DFT results

crystal	symmetry	case	theory	result
HfVO4	C2/m	-	PET-OMat-S (machine-learned potential)	shear modulus (Hill average) 52.25 GPa; Young's modulus (Hill average) 140.7 GPa; Poisson's ratio (Hill average) 0.346; longitudinal speed of sound in a polycrystal 6.049 km/s; transverse speed of sound in a polycrystal 2.936 km/s; elastic Debye temperature 413.6 K
SSc$_{6}$	P$\bar{3}$1m	-	PBEsol	density of states within about 0.2 eV of the Fermi level 1.289 states/eV per atom
NbReS$_{8}$Zr$_{2}$	Imm2	-1.5% uniaxial strain along [001]	rVV10	density of states within about 0.4 eV of the Fermi level 0.307 states/eV per atom; energy relative to the unstrained cell 1.785 meV/atom; uniaxial stress, positive in tension -1.861 GPa
A15 GeMo$_{3}$	-	-	MACE-MPA-0 (machine-learned potential)	bulk modulus 269 GPa
Fe$_{3}$Ir$_{13}$	Amm2	-	r2SCAN+rVV10	magnetic moment 0.6 μB per atom
GeNScTi	P$\bar{3}$m1	-	r²SCAN	volume 14 Å³ per atom
CdLa$_{2}$Pd$_{2}$Zn	P$\bar{3}$m1	-	MACE-MPA-0 (machine-learned potential)	volume 24 Å³ per atom
CGe$_{10}$SiSn$_{4}$	P1	-1.5% biaxial strain in the (001) plane	PBEsol	calculated band gap 0.0 eV